a single W adatom on Cu(110) under 3% of biaxial compression by RPBE (remark: not checked against measurements; the adatom is metastable, as it's lower once it enters or rearranges the surface; the adatom is partly embedded, or the surface buckles under it) => hopping diffusion barrier in the easiest direction 0.457 eV, hopping diffusion barrier in the second easiest direction 2.087 eV, barrier for exchange with a surface atom 0.165 eV
isolated Ni adatom on Mo(110) under 1.5% biaxial tensile strain by r2SCAN+rVV10 (remark: not checked against measurements) => hopping diffusion barrier in the easiest direction 0.417 eV
isolated Ni adatom on Pt(111) under 1.5% biaxial tensile strain by RPBE (remark: not checked against measurements) => hopping diffusion barrier in the easiest direction 0.215 eV
Ge₁ on bare wurtzite ZnO(10-10) by DFT-PBEsol (remark: the same calculation in r2SCAN+rVV10 missed its lab check on barriers; the adatom is metastable, as it's lower once it enters or rearranges the surface) => hopping diffusion barrier in the easiest direction 0.139 eV, hopping diffusion barrier in the second easiest direction 1.254 eV
lone Y ad-atom on Au(111) by DFT-PBEsol (remark: the same calculation in r2SCAN+rVV10 missed its lab check on barriers) => hopping diffusion barrier in the easiest direction 0.071 eV, barrier for exchange with a surface atom 0.495 eV